Simulation summary

a-InGaZnO4 obtained at a quenching rate of 270 K ps⁻¹, O atom (neighbours Ga at 1.85 Å (which has 4 O), In at 2.11 Å (5 O), In at 2.13 Å (5 O); 2.42 Å from the defect) at an O vacancy (charge +2; the missing O was bonded to 1 In, 1 Ga and 2 Zn; nearest metals Ga at 2.2 Å, In at 2.4 Å, Zn at 2.7 Å, Zn at 2.9 Å and Ga at 3.3 Å); r²SCAN (remark: such values missed their lab check; a learned potential made the glass); ¹⁷O quadrupole coupling constant (C_Q): 6.55 MHz; asymmetry ηQ of the quadrupole coupling tensor: 0.37